mBEEF predicts that ordered HgSe0.5Te0.5(100) surface in Pmn21 (4.5 Å thick) has a surface energy of 0.1 J/m2.